DFT results

the gas-phase dissociation GeH2(tBu) → GeH(tBu) + H by r2SCAN-D4//ωB97X-D3(BJ) (remark: not checked against measurements) -> D_0 2.58 eV
gas-phase dissociation InF3(thf) → InF2(thf) + F, thf: tetrahydrofuran by B2GP-PLYP-D3(BJ)//ωB97X-D3(BJ) (remark: not checked against measurements) -> D_0 4.71 eV
gas-phase dissociation SnH3(tBu) → SnH2(tBu) + H by r2SCAN-D4//ωB97X-D3(BJ) (remark: not checked against measurements) -> D_0 3.07 eV
Al(PH3) + H channel of gas-phase AlH(PH3) dissociation by B2GP-PLYP-D3(BJ)//ωB97X-D3(BJ) (remark: not checked against measurements) -> D_0 2.90 eV
bond scission in a free NiCl(NH2) molecule to form NiCl and NH2 by B2GP-PLYP-D3(BJ)//ωB97X-D3(BJ) (remark: not checked against measurements; spin-contaminated; an electronic state is unsure) -> D_0 3.61 eV
the gas-phase dissociation PH2(iPr) → PH(iPr) + H by r2SCAN-D4//ωB97X-D3(BJ) (remark: not checked against measurements) -> D_0 3.30 eV
the gas-phase dissociation InF3 → InF2 + F by PBE0-D3(BJ)//ωB97X-D3(BJ) (remark: not checked against measurements) -> D_0 4.18 eV
gas-phase dissociation SiH2(SiMe3) → SiH2 + SiMe3 by PBE0-D3(BJ)//ωB97X-D3(BJ) (remark: not checked against measurements) -> D_0 2.72 eV
the gas-phase dissociation YCl2(SH) → YCl(SH) + Cl by CCSD(T)//ωB97X-D3(BJ) (remark: not checked against measurements) -> D_0 5.36 eV
the gas-phase dissociation IrClBr3 → IrClBr2 + Br by B2GP-PLYP-D3(BJ)//ωB97X-D3(BJ) (remark: not checked against measurements; a ground state's spin is unsure) -> D_0 1.96 eV
gas-phase dissociation TiMeCl → TiCl + CH3 by CCSD(T)//ωB97X-D3(BJ) (remark: not checked against measurements) -> D_0 2.84 eV
gas-phase dissociation InMe(AsH3) → InMe + AsH3 by PBE0-D3(BJ)//ωB97X-D3(BJ) (remark: not checked against measurements) -> D_0 0.15 eV
MgI + I channel of gas-phase MgI2 dissociation by PBE0-D3(BJ)//ωB97X-D3(BJ) (remark: not checked against measurements) -> D_0 3.31 eV
gas-phase dissociation HfF4(OMe2) → HfF3(OMe2) + F by ωB97M-V//ωB97X-D3(BJ) (remark: not checked against measurements) -> D_0 7.05 eV
AsCl2 + Cl channel of gas-phase AsCl3 dissociation by CCSD(T)//ωB97X-D3(BJ) (remark: not checked against measurements) -> D_0 3.12 eV
the gas-phase dissociation AlFCl → AlCl + F by PBE0-D3(BJ)//ωB97X-D3(BJ) (remark: not checked against measurements) -> D_0 4.60 eV